Calculated properties

We ran PET-OMAD-S (machine-learned potential) on CaYPtGa in Amm2 and found that its lowest optical-branch frequency at the BZ center (negative for an imaginary mode) is 96.59 cm^-1.
We ran HSE03 on Sc$_6$SiGeC$_2$ in Fm-3m and found that its lowest optical-branch frequency at the BZ center (negative for an imaginary mode) is 86.34 cm^-1.
We ran r²SCAN on WO$_3$ in P-42$_1$m ((100) plane strained biaxially by -2.25%, remaining dimensions unchanged) and found that its lowest optical-branch frequency at the BZ center (negative for an imaginary mode) is -249.6 cm^-1.
We ran BEEF-vdW on MgYAuGa in F-43m and found that its lowest optical-branch frequency at the BZ center (negative for an imaginary mode) is 87.76 cm^-1.